{"compound": "orthorhombic ordered Ge0.25Si0.75O2", "space_group": "#47", "system": "+1.6% biaxial strain in the (001) plane", "method": "HSE06@PBE", "calculated direct gap Eg,dir [eV]": 5.535}
{"compound": "rhombohedral CsGeCl3", "space_group": "R3m", "system": "+0.75% biaxial strain in the (0001) plane", "method": "HSE06@PBE", "calculated direct gap Eg,dir [eV]": 2.842}
{"compound": "Ruddlesden-Popper Sr2TiO4", "space_group": "I4/mmm", "method": "GW (G0W0@PBEsol)", "calculated direct gap Eg,dir [eV]": 4.127}
{"compound": "rhombohedral As2BGa", "space_group": "#160", "system": "on the lattice of GaBP2", "method": "PBE", "remark": "doubtful: the gap is so narrow that the bands may be crossed or inverted", "calculated direct gap Eg,dir [eV]": 0.611}
{"compound": "marcasite-type P2Ru", "method": "WC", "calculated direct gap Eg,dir [eV]": 0.981}
{"compound": "trigonal Al3As2P", "space_group": "#156", "system": "+2.4% biaxial strain in the (0001) plane, other dimensions held", "method": "GW (G0W0@PBE)", "calculated direct gap Eg,dir [eV]": 2.402}
{"compound": "monoclinic O8Si3Ti", "space_group": "#12", "system": "on the lattice of TiGe3O8", "method": "PBE0", "calculated direct gap Eg,dir [eV]": 4.051}
{"compound": "Pb3ZrTi2O9", "space_group": "Pm", "system": "-1.6% uniaxial strain along [001]", "method": "PBE", "calculated direct gap Eg,dir [eV]": 2.169}
{"compound": "tetragonal hafnium tin oxide HfSn3O6", "space_group": "#123", "system": "at 2 GPa", "method": "PBE", "calculated direct gap Eg,dir [eV]": 1.828}
{"compound": "cubic zinc oxide ZnO", "space_group": "#216", "system": "-1.5% biaxial strain in the (111) plane", "measured": "unstrained ZnO (zinc blende, F-43m): band gap 3.27 eV", "method": "GW (G0W0@PBE)", "calculated direct gap Eg,dir [eV]": 1.707}
{"compound": "monoclinic BInN4Y2", "space_group": "#8", "method": "HSE06@PBE", "calculated direct gap Eg,dir [eV]": 1.137}
{"compound": "AlTaO4", "space_group": "Pbcn", "system": "+1.6% biaxial strain in the (010) plane, other dimensions held", "method": "PBE", "calculated direct gap Eg,dir [eV]": 3.344}
{"compound": "tetragonal ordered Ge0.9Si0.1", "space_group": "#119", "system": "+0.75% shear strain between [100] and [001]", "method": "PBEsol", "remark": "doubtful: the gap is so narrow that the bands may be crossed or inverted", "calculated direct gap Eg,dir [eV]": 0.200}
{"compound": "rhombohedral AsIn6P5", "space_group": "#146", "method": "vdW-DF-cx", "calculated direct gap Eg,dir [eV]": 0.375}
{"compound": "orthorhombic ordered Sn0.5Ge0.5N", "space_group": "#46", "method": "HSE06@PBE", "calculated direct gap Eg,dir [eV]": 2.005}
{"compound": "tetragonal ordered Sc0.5In0.5N", "space_group": "#123", "system": "-1% uniaxial strain along [100]", "method": "mBJ", "calculated direct gap Eg,dir [eV]": 2.015}